GGA-PBEsol gives a neutral W vacancy (site 3 of 8) in W11Mo5 in Pm (32-atom supercell, W-rich conditions) (remark: doubtful) an energy of formation of 3.4 eV.
HSE06 predicts that neutral antisite Ga on the Ge sublattice (site 5 of 5) in Ti4GaGe7 in C2 (48-site supercell, all Δμ = 0 relative to the elemental phases) (remark: doubtful: it includes the strain energy of another functional's geometry) has an energy of formation of 0.0 eV.
LDA gives the neutral Cd self-interstitial in potassium hexachlorocadmate in R-3c (44-site supercell, all Δμ = 0 relative to the elemental phases) (remark: doubtful: it includes the strain energy of another functional's geometry) an energy of formation of 1.9 eV.
r²SCAN predicts that a neutral Be vacancy in BeCdSSe in P3m1 (36-atom cell, from the pure elements) has an energy of formation of 2.3 eV.
PET-OMat-S (machine-learned potential) predicts that neutral antisite Sn on the Mg sublattice in MgSn2 in R32 (24-atom supercell, Sn-rich conditions) has an energy of formation of 0.1 eV.
PET-OMat-S (machine-learned potential) gives a neutral Y vacancy (next to 3 Au and 4 Zn) in Y4Au3Zn in Pmm2 (32-atom cell, from the pure elements) an energy of formation of 2.5 eV.
PET-OMat-S (machine-learned potential) predicts that a neutral Ir-on-Fe antisite in V6FeIr in Pm-3 (32-atom cell, from the pure elements) has an energy of formation of -1.4 eV.
HSE06 gives the neutral Pb self-interstitial in Pb5SnS5Te in Cm (36-site supercell, all Δμ = 0 relative to the elemental phases) (remark: doubtful: it includes the strain energy of another functional's geometry) an energy of formation of 1.3 eV.